According to HISS, the point defect Re_Ga in wurtzite GaN (net spin 2 μB at charge +2 and 1 μB at charge +1) (remark: such values missed their lab check) has a vertical optical emission energy, conduction band to defect, charge +2 before capture of 1.15 eV, a vertical absorption energy for exciting an electron from the defect at charge +1 to the conduction band of 2.41 eV, a vertical photoluminescence energy for hole capture at charge +1 of 1.65 eV and an E_abs for hole photoemission to the valence band from q = +2 (vertical) of 2.91 eV.
According to ωB97M-V//ωB97X-D3(BJ), the gas-phase dissociative electron attachment e⁻ + ZnH(NMe2) → Zn(NMe2)⁻ + H (remark: not checked against measurements) has a thermochemical threshold E_th(0 K) of 2.10 eV.
According to r2SCAN+rVV10, Cl/AlN(101̄0) with 13.0 Cl atoms nm⁻² adsorbed on the originally clean surface (0.93 nm² cell) (remark: a rebuilt layer, which a real surface needn't reach) has an average Bader charge before modification on lifted surface Al bonded to 3 added Cl of 2.43 e, a mean q_Bader(Al) after modification, lifted surface Al bonded to 3 added Cl atoms of 2.47 e, a ⟨d(Al–N)⟩ before modification (unbroken back bonds, lifted surface Al bound to 3 added Cl) of 1.760 Å and a mean bond length after surface treatment for the retained back bonds to nitrogen of a lifted surface aluminum atom binding 3 added Cl of 1.797 Å.
According to optB88-vdW//rev-vdW-DF2, the dissociation step *CH₃NC(CH₃)(O)NCH₃ → *CH₃NC(CH₃)O + *CH₃N on the (101̄1) facet of Ru (remark: the same calculation in rev-vdW-DF2 missed its lab check) has an activation energy (E_a) relative to the adsorbed reactant state of 0.51 eV.
According to optB88-vdW//rev-vdW-DF2, the reaction Rh(MeCp)(chd)* → Rh(cyclo[C(CH2)CHCHCHCH])(chd)* + H* on Rh(211) (chd: 1,3-cyclohexadiene) (remark: the same calculation in rev-vdW-DF2 missed its lab check) has an activation energy (E_a) relative to the adsorbed reactant state of 0.55 eV and an E_TS − E(gas-phase reactant) of -2.52 eV.
At the ωB97M-V//ωB97X-D3(BJ) level, the gas-phase dissociation Ni(CO)3(NCMe) → Ni(CO)2(NCMe) + CO (NCMe: acetonitrile) (remark: not checked against measurements) shows a D_0 of 0.90 eV.
According to CCSD(T)//PBE0-D3(BJ), the gas-phase reaction BF3(NCMe) → BF3 + MeCN (NCMe: acetonitrile) has a ΔH_diss(298 K) of the bond of 26.2 kJ/mol.
According to one-shot HSE06 on r2SCAN+rVV10 orbitals and geometries, an unsupported 8-cation-layer (101) slab cleaved from ferroelectric o-HfO₂ (Pca21) (polar axis c, with 2 × (F⁻ added on the positive face and O replaced by F on the negative face) per 36 Å² cell) (remark: not checked against measurements; it may have no barrier to the lower form; only metastable) has a Δ(E_vac − E_VBM) relative to the bare film (bulk VBM, mean of the two faces) of 0.38 eV.
According to r2SCAN+rVV10, RuO4 adsorbed on dried amorphous SiO2, with strained, exposed Si and 1.4 free OH per nm² (coverage 0.69 per nm², intact) (remark: one small patch, and a learned potential made the glass; the surface is metastable, as it has a lower form) has a net charge of the adsorbed species by Bader partitioning of -0.17 e and a ΔE_vac on adsorption of -0.37 eV.
According to rev-vdW-DF2, Mo(NH₃)F₅* → Mo(NH₂)F₅* + H* on the Mo/N-terminated β-Mo₂N(001) surface (remark: this method puts whole depositions too far uphill) has a surface reaction energy ΔE, each adsorbate in its own cell of 0.03 eV.
According to r2SCAN+rVV10, the reaction InCH3(g) + H* → InH(CH3)* (insertion in a surface bond) at a surface P atom on H-covered InP(001)-2×2 (one H on each dimer, 1.39 nm² cell) (remark: not checked against measurements) has a precursor-state adsorption energy before reaction (negative = bound) of -0.88 eV and an E_rxn (product vs. separated reactants) of -1.32 eV.
According to DFT-r2SCAN, the point defect Fe_Si in β-N₄Si₃ (charge -2, 4 unpaired electrons) has a minimum principal value of the onsite force-constant tensor Φ_ii of the iron atom of 9.7 eV/Å², an intermediate principal on-site spring constant k_mid of iron of 16.3 eV/Å² and an on-site force constant of Fe along the stiffest direction of 19.1 eV/Å².
According to r2SCAN+rVV10, a freestanding anatase-phase (I41/amd) TiO₂ nanosheet with (101) faces and 4 cation layers (at +2% biaxial strain, bare) (remark: not checked against measurements) has a σ_xx of the identically strained bulk (x ∥ 3.85 Å in-plane lattice vector, tensile > 0) of 6.93 GPa, a normal stress in the film plane at 90° to the 3.85 Å cell edge for bulk material under identical strain (compression negative) of 4.43 GPa, an abs(σ_xy) of the bulk at equal strain (x ∥ 3.85 Å cell edge, xy = film plane) of 0.00 GPa, a longitudinal surface stress along the 3.85 Å edge of the surface cell (negative if compressive) of 2.75 N/m, a surface stress perpendicular to the 3.85 Å cell edge (tensile positive) of 1.70 N/m and an absolute shear surface stress along the 3.85 Å lattice vector of 0.00 N/m.
At the r2SCAN+rVV10 level, sphalerite-structure AlN:(Zn,Hf) with 25 at.% Zn and 25 at.% Hf relative to all cations (stress-free, one quasi-random Al24Zn12Hf12N48 cell) shows a volume per cation of 23.67 Å^3.
According to DFT-r2SCAN, N on Ge's site next to P on Ge's site in diamond-cubic Ge [Fd-3m] (at the measured lattice, charge 0, atom: N with 3 Ge at 1.94 Å, part of the defect) has a ground-state q_Bader(N) of -1.38 e.
According to DFT-r2SCAN, an O atom (bonded to 3 Ga; 2.63 Å from the defect) at an O vacancy holding one H (charge +1; as H on metal; the missing O was bonded to 3 Ga; nearest metals Ga at 1.8 Å, Ga at 2.0 Å, Ga at 2.1 Å, Ga at 2.8 Å and Ga at 3.4 Å) in amorphous indium gallium zinc oxide with an atomic ratio of In:Ga:Zn = 1:4:1 (remark: such values missed their lab check; a learned potential made the glass) has a C_Q (e²qQ/h) of ¹⁷O of 6.72 MHz and an EFG asymmetry parameter η of 0.32.
At the rev-vdW-DF2 with HSE06 band edges level, the point defect Sr_Zr in monoclinic O₂Zr [P2₁/c, No. 14] (with the pure elements as reservoirs) (remark: not checked against measurements) shows a defect formation energy E^f for a mid-gap Fermi level of 4.30 eV and a q minimizing the formation energy E_f(q) at E_F = E_g/2 above the VBM of -2 e.
According to r2SCAN-D4/SMD//B3LYP-D4, the aqueous cleavage of the Si-O bond of C6H18O3Si3 (SMILES C[Si]1(C)O[Si](C)(C)[O:2][Si:1](C)(C)O1, between its mapped atoms) by water (3 further explicit waters, in pure water, an alternative to the lowest path found, associative path) (remark: this method missed its lab check) has an activation free energy at 25 °C (largest rise from the reactants or any earlier minimum) of 136.4 kJ/mol.
At the HSE06+rVV10 on r2SCAN+rVV10 geometries level, single Al atom on freestanding monolayer h-BN with a tetravacancy (one N and its three nearest neighbours missing) (remark: the same calculation in r2SCAN+rVV10 missed its lab check) shows a binding energy at the global-minimum site with respect to the free atom, positive if bound of 8.86 eV and a ΔE_min (ref. adatom on pristine sheet) of -8.54 eV.
At the harmonic transition-state theory on optB88-vdW//rev-vdW-DF2 level, the reaction CH3CH(CH3)OH* → CH3C(CH3)OH* + H* on Ir(111) precovered with 11.6 F per nm² (1.03 nm² cell) (remark: the same calculation in rev-vdW-DF2 missed its lab check on clean surfaces' barriers; the barrier may be too low, as DFT didn't follow the whole path; any barrier to entering the layer is left out; may be too fast, as any rise to the separated fragments isn't counted) shows a log₁₀ of the reaction probability per gas-surface collision at 300 °C, without blocking by the layer of 0.0.
According to HSE06 + one-dimensional multiphonon theory, the point defect In_Si in 4H-CSi [P6₃mc, No. 186] (on the hexagonal site of Si, net spin 1 μB at charge 0 and 0 μB at charge -1) (remark: from an extrapolated curve; near or past the s-wave limit, so it only shows fast capture; such values missed their lab check badly, and real capture can be far faster) has a hole-capture cross section of the -1 charge state at room temperature, direct multiphonon process of 4.5e-13 cm², a hole-capture cross section of the -1 charge state at 150 K, direct multiphonon process of 8.6e-13 cm², a hole-capture cross section of the -1 charge state at 450 K, direct multiphonon process of 3.2e-13 cm², a hole capture coefficient C_p at room temperature by direct multiphonon capture, initial charge state -1 of 4.1e-06 cm³/s and a thermal activation energy of σ_p near 300 K, hole capture by the defect in charge state -1 of -0.02 eV.
At the r2SCAN+rVV10 level, Y-doped polar orthorhombic HfO₂ (Pca2₁) with Y on 6.25% of cation sites and charge-compensating vacancies on 1.56% of O sites (stress-free, one quasi-random Hf30Y2O63 cell) (remark: not checked against measurements) shows an orientationally averaged ε_∞ of 4.67.
At the DFT-r2SCAN level, an In atom (bonded to 5 O; 2.67 Å from the defect) at interstitial H (charge +1; as a hydroxyl; nearest metals Zn at 2.4 Å, In at 2.5 Å, In at 2.7 Å, In at 2.7 Å and Zn at 3.6 Å) in low-density a-InGaZnO₄ model with ρ = 5.24 g·cm⁻³ (remark: such values missed their lab check, which had only other elements; a learned potential made the glass) shows a ¹¹⁵In C_Q of 173 MHz and an EFG asymmetry parameter η of 0.66.
At the RPBE//rev-vdW-DF2 level, the C–C scission C2(a) → 2 C(a) on the Ni(111) slab shows an activation energy (E_a) relative to the adsorbed reactant state of 1.56 eV.
According to rev-vdW-DF2//r2SCAN+rVV10, the reaction Hf* + F* + SiCl4(g) → HfCl* + SiFCl3(g) at a top Hf atom (originally bonded to 6 F) on amorphous HfOF2 (1.39 nm² cell) (remark: not checked against measurements; one site of one small amorphous model) has a ΔE_rxn for the ligand-uptake step of -0.21 eV.
According to DD-r2SCAN, Fe on Al's site in α-Al2O3 [R-3c] (net spin 3 μB at charge +2 and 2 μB at charge +1) (remark: such barriers missed their lab check, and real ones can be far lower) has a classical hole-capture energy barrier from the crossing of the configuration-coordinate curves, initial charge +1 of 0.08 eV and a nonradiative hole capture barrier in the Marcus approximation, charge state +1 before capture of 0.06 eV.
At the PBEsol on HSE06 geometries level, an O vacancy (charge +2; 4.2 Å into the amorphous Al2O3 from the interface; nearest its centre are O at 1.9 Å, Al at 2.1 Å and Al at 2.3 Å) in a stack of non-crystalline Al₂O₃ layer over a non-crystalline In₃GaZn₂O₈ underlayer (remark: atoms' shifts narrowly missed their lab check; one small model of the interface; includes a wider rearrangement of the stack) shows an initial-state shift in the 1s binding energy of one oxygen atom caused by the defect centered 2.7 Å away of 0.16 eV, a defect-induced O 1s XPS binding energy shift in the initial-state approximation for the one atom of the lower-valued of 2 types located 2.8 Å from the center of the defect of -0.20 eV, an initial-state O 1s core-level shift (CLS) in binding energy due to the defect for a single atom at 2.8 Å from its centre (higher in value of 2 inequivalent sites there) of 0.24 eV, an initial-state shift in the 1s binding energy of one oxygen atom caused by the defect centered 2.9 Å away of 0.28 eV, an initial-state shift in the 1s binding energy of one oxygen atom caused by the defect centered 3.0 Å away of 0.41 eV and an initial-state shift in the 2p binding energy of one aluminum atom caused by the defect centered 3.0 Å away of -0.24 eV.
According to HSE06 on r2SCAN geometries, a single interstitial Ru atom in a-ZrO₂ (charge +4, Fermi level at mid-gap, mean over cells' lowest sites) (remark: not checked against measurements; a learned potential made the glass) has a solution energy with a gas-phase Ru atom as reference of -3.79 eV.
According to r2SCAN + transition-state theory with r2SCAN vibrations, RhSi [Pnma, No. 62] (stoichiometric crystal) (remark: this method missed its lab check on diffusion in compounds; a lower path may exist) has an activation energy for net-transport (non-tracer) diffusion of whole formula units along the a axis at 300 °C of 4.83 eV, a log10 D_a of whole formula units (D_a in cm²/s, net transport along a, not tracer) at 100 °C of -64.6, a log10 D_a of whole formula units (D_a in cm²/s, net transport along a, not tracer) at 300 °C of -41.9, a log10 D_a of whole formula units (D_a in cm²/s, net transport along a, not tracer) at 400 °C of -35.6, a frequency factor D_0 for net diffusion of complete formula units along [100], not tracer diffusion of 4 cm²/s and an activation volume for net-transport (non-tracer) diffusion of whole formula units along the a axis of 0.98 atomic volumes.
At the DFT-r2SCAN level, a Ga atom (neighbours O at 1.81, 1.82, 1.85 and 1.91 Å; nearest metal Ga at 3.17 Å; 2.41 Å from the defect) at interstitial H (charge +1; as a hydroxyl; nearest metals Ga at 2.3 Å, Ga at 2.4 Å, Ga at 2.5 Å, In at 3.1 Å and In at 3.2 Å) in a-InGaO (In:Ga = 1:5) (remark: not checked against measurements; a learned potential made the glass; without the cell's charged background, about 0.2 eV higher per unit of positive charge; with the core hole its sign may differ) shows a Ga 1s BE shift (initial state only) vs. mean Ga BE of the defect-free film of -0.06 eV and a ΔE_B(Ga 1s, initial state) with respect to the same site in the defect-free cell of 0.34 eV.
According to ωB97M(2)//PBE0-D3(BJ), the gas-phase reaction Cd(NEtMe)2 → CdH(NEtMe) + MeN=CHMe (remark: not checked against measurements) has a ΔH_298K for the reaction of 50.7 kJ/mol.
According to LAK on r2SCAN geometries, an O atom (bonded to 2 In, 1 Ga and 1 Zn; 3.20 Å from the defect) at an O vacancy holding one H (charge -1; as H on metal; the missing O was bonded to 2 In and 2 Zn; nearest metals In at 1.7 Å, Zn at 1.9 Å, Zn at 2.0 Å, Zn at 2.6 Å and Zn at 3.3 Å) in amorphous indium gallium zinc oxide with an atomic ratio of In:Ga:Zn = 1:1:2 (remark: such values missed their lab check; a learned potential made the glass; it may ionize in a larger cell; metals trap two of the electrons, and in HSE06 such forms are almost never as stable as charge +1; includes a lasting rearrangement of the glass) has a C_Q (e²qQ/h) of ¹⁷O of 2.09 MHz.